orthorhombic MoYRa2O6 (Immm) by r2SCAN+U => nearest-neighbour Mo–O distance 1.97 angstrom, nearest-neighbour Y–O distance 2.25 angstrom, nearest-neighbour Ra–O distance 2.98 angstrom
orthorhombic SnHf3B (Cmcm) by r2SCAN => Hf 5d orbital occupancy per atom 3.0, normalized first moment of the occupied Hf 5d projected density of states about EF -2.06 eV, Sn 5s orbital occupancy per atom 1.3, normalized first moment of the occupied Sn 5s projected density of states about EF -8.05 eV, Sn 5p orbital occupancy per atom 3.0, normalized first moment of the occupied Sn 5p projected density of states about EF -2.88 eV
tetragonal CuPt7Ge2 (I4/mmm) by r2SCAN => N(EF) with SOC 0.52 per eV per atom
orthorhombic ThMgSe3 (Cmcm) by r2SCAN => abs(CQ) for Th 1321 MHz, maximum thorium nuclear quadrupole resonance (NQR) frequency 386 MHz
tetragonal MnKTe2 (I-4m2) by r2SCAN+rVV10 => bulk modulus B0 26 GPa
hexagonal Co3MnSc2 (P63/mmc) by r2SCAN => Sc 3d PDOS at EF (states/eV/Sc atom) 0.37, Mn 3d PDOS at EF (states/eV/Mn atom) 0.51, Co 3d PDOS at EF (states/eV/Co atom) 0.69
Au14SnGe (Amm2) by r2SCAN => formation energy 0.05 eV per atom
orthorhombic CeLiCsO3 (Cmcm) by r2SCAN => Cs 5p orbital occupancy per atom 5.9, occupied Cs 5p band centre relative to the VBM -7.08 eV, Ce 5d orbital occupancy per atom 1.5, occupied Ce 5d band centre relative to the VBM -1.98 eV, Ce 4f orbital occupancy per atom 0.9, occupied Ce 4f band centre relative to the VBM -0.68 eV